Calculated properties

vdW-DF-cx gives the bcc Mo(110) / one sheet of h-BN / bcc Mo(110) junction (listed from the bottom up, matched at 7:9:7 surface cells, strained by up to 1.3%, each crystal's close-packed rows turned from the last one's by 6° then 6°, taking the sheet's zigzag rows) (remark: the same calculation in r2SCAN missed its lab check; an idealized interface; a layer is distorted or partly rebuilt) a work of adhesion (between the lower Mo and the h-BN) of 1.38 J/m².
HSE06 on r2SCAN+rVV10 geometries predicts that Ga-doped layered hexagonal Zn0.67Mg0.33O with charge-compensating cation vacancies (Ga on 8.33%, vacancies on 4.17% of cation sites), layers held flat (0 GPa, Zn26Mg16Ga4O48 quasirandom supercell, single configuration) (remark: not checked against measurements) has a valence band offset relative to the wurtzite phase (anion-aligned) of -0.43 eV and a CBM relative to wurtzite CBM (aligned at the anions) of 0.09 eV.
HSE06 hybrid DFT predicts that an O vacancy near the interface of HfO2/SiO2 on Si(110) (0.2 Å into the amorphous SiO2 from interface 1, the upper (110) face of Si against SiO2, at a site bonded to 2 Si, Fermi level at the VBM of Si, against O2 molecules) (remark: one site in one model; not converged with the cell's size; not checked against measurements) has a formation energy, charge state +2 of 6.53 eV and a formation energy, charge state -2 of 8.68 eV.
r2SCAN meta-GGA gives the S_O–Ti_Hf pair in monoclinic hafnia (P2_1/c, #14) (ground-state structure at each charge state q) (remark: its two charges lie on unlike sites or axes; not checked against measurements) a transition level ε(0/-1) measured from the VBM of 3.31 eV, a d(ET − EV)/dp, 0/-1 level of -29 meV/GPa and a d[EC − ε(0/-1)]/dP of 34 meV/GPa.